compound  space group  method  result
LaIn6Bi  Cmmm, no. 65  r2SCAN  ε″ (interband, 0.5 eV) 166; ε″ (interband, 0.75 eV) 80; ε″ (interband, 1 eV) 63; ε″ (interband, 1.25 eV) 43; ε″ (interband, 1.5 eV) 33; ε″ (interband, 2 eV) 19
Ca3MgAg  P21/m  r2SCAN  ε″ (interband, 0.5 eV) 81; ε″ (interband, 0.75 eV) 51; ε″ (interband, 1 eV) 29; ε″ (interband, 1.25 eV) 16; ε″ (interband, 1.5 eV) 10; ε″ (interband, 2 eV) 5.1
Pd2RuSe2  Ibam, no. 72  r2SCAN  ε″ (interband, 0.5 eV) 57; ε″ (interband, 0.75 eV) 38; ε″ (interband, 1 eV) 30; ε″ (interband, 1.25 eV) 25; ε″ (interband, 1.5 eV) 23; ε″ (interband, 2 eV) 22
MgWIr2  P4/mmm  r2SCAN  ε″ (interband, 3 eV) 18; ε″ (interband, 5 eV) 12
ZrTiNi  Pnma  r2SCAN  ε″ (interband, 3 eV) 20; ε″ (interband, 5 eV) 8.8
Y2PdTe  R-3m, no. 166  r2SCAN+rVV10  ε″ (interband, 0.5 eV) 46; ε″ (interband, 0.75 eV) 29; ε″ (interband, 1 eV) 21; ε″ (interband, 1.25 eV) 18; ε″ (interband, 1.5 eV) 8.7; ε″ (interband, 2 eV) 3.8
CaMn2C2  I4/mmm, no. 139  r2SCAN  ε″ (interband, 0.5 eV) 23; ε″ (interband, 0.75 eV) 19; ε″ (interband, 1 eV) 13; ε″ (interband, 1.25 eV) 16; ε″ (interband, 1.5 eV) 13; ε″ (interband, 2 eV) 12
Ag2Au  Immm, no. 71  r2SCAN  ε″ (interband, 0.5 eV) 25; ε″ (interband, 0.75 eV) 37; ε″ (interband, 1 eV) 16; ε″ (interband, 1.25 eV) 6.6; ε″ (interband, 1.5 eV) 3.6; ε″ (interband, 2 eV) 1.5
BaAu2SnSi  P4/nmm  r2SCAN  ε″ (interband, 0.5 eV) 53; ε″ (interband, 0.75 eV) 19; ε″ (interband, 1 eV) 15; ε″ (interband, 1.25 eV) 16; ε″ (interband, 1.5 eV) 19; ε″ (interband, 2 eV) 13
CuAuZn6  P-1, no. 2  r2SCAN  ε″ (interband, 0.5 eV) 51; ε″ (interband, 0.75 eV) 36; ε″ (interband, 1 eV) 35; ε″ (interband, 1.25 eV) 35; ε″ (interband, 1.5 eV) 31; ε″ (interband, 2 eV) 24
Np3Se4  I-43d, no. 220  r2SCAN  ε″ (interband, 0.5 eV) 15; ε″ (interband, 0.75 eV) 8.8; ε″ (interband, 1 eV) 5.9; ε″ (interband, 1.25 eV) 6.9; ε″ (interband, 1.5 eV) 6.8; ε″ (interband, 2 eV) 6.1
Sr2MgZn4Si3  P-4m2, no. 115  r2SCAN  ε″ (interband, 0.5 eV) 16; ε″ (interband, 0.75 eV) 13; ε″ (interband, 1 eV) 15; ε″ (interband, 1.25 eV) 13; ε″ (interband, 1.5 eV) 19; ε″ (interband, 2 eV) 22